DFT results

tetragonal AgCu3(100) in P4/nmm, 5.5 Å thin film
functional: SG4
density of states within about 0.2 eV of the Fermi energy: 0.335 states/eV per atom

hexagonal IrMn2N in P-6m2
functional: MACE-MPA-0 (machine-learned potential)
formation enthalpy: -0.3 eV/atom

CoZnSnO4 in Imma, neutral Zn-on-Co antisite, 28-atom cell
functional: HISS
net spin magnetisation per cell: 9 μB
max. atomic spin moment ms: 2.699 μB

triclinic AsIn7P6 in P1, neutral indium monovacancy (site 1 of 7), calculated in a cell of 28 atoms
functional: PBEsol
average outward movement of the atoms coordinating the defect site: -0.317 Å
maximum host-atom displacement Δr_max: 0.546 Å